DFT results

When V<sub>2</sub>MoS<sub>5</sub>Te in P3m1, No. 156 is calculated with rVV10, the density of states within about 0.2 eV of the Fermi energy is 0.399 states/eV per atom, the spin polarisation of the electronic states near the Fermi level is -56.29 % and the maximum local spin moment is 0.739 μB.
We ran vdW-DF-cx on NiGe in P213 (remark: doubtful: the average over energy may be far from the value at the Fermi level itself, and can even change the other way) and found that its density of states within about 0.2 eV of the Fermi energy is 0.426 states/eV per atom.
We ran DFT (PBEsol) on Sc<sub>2</sub>RuSn in P4/mmm, No. 123 and found that its density of states within about 0.2 eV of the Fermi energy is 0.368 states/eV per atom, its avg. Fermi velocity v<sub>F</sub> is 4.527 10⁵ m/s, its Voigt–Reuss–Hill shear modulus is 36.37 GPa, its Hill-averaged Young's modulus is 96.41 GPa, its elastic stiffness c11 is 201.6 GPa and its elastic stiffness c12 is 40.30 GPa.
We ran WC on RuB2-type OsB<sub>2</sub> ((001) plane strained biaxially by -2%) and found that its density of states within about 0.2 eV of the Fermi energy is 0.195 states/eV per atom.